Calculated properties

According to DFT-PBEsol, BaZnSeTe (R3m) has a CBM effective mass of 0.12 m_e. At the DFT-PBEsol level, InAl3O6 (R-3, rhombohedral) shows a CBM effective mass of 0.36 m_e. At the DFT-PBEsol level, Mg6ZnS7 (R-3m, rhombohedral) (+1% axial strain in the [0001] direction) shows a CBM effective mass of 0.40 m_e. At the DFT (LDA) level, CaAl2HfO6 (Imm2, orthorhombic) (+2.4% axial strain in the [100] direction) shows a CBM effective mass of 1.07 m_e.